DFT results

Calculations on Hf-site Sr next to Hf-site Sr in o-HfO2 in Pca2_1 (charge -1, spin 1/2, about C1 symmetry, nucleus: O with 1 O at 2.06 Å, 2 Hf at 2.09 to 2.10 Å and 1 Sr at 2.33 Å, with the most spin) with r2SCAN on HSE06 geometries (remark: the electron may be partly the host's own; in a test radical the isotropic part was over 25% off the all-electron value) yield an a_iso(¹⁷O) of -88.0 MHz and a ¹⁷O dipolar hyperfine coupling T (A∥ = a_iso + 2T) of -93.1 MHz.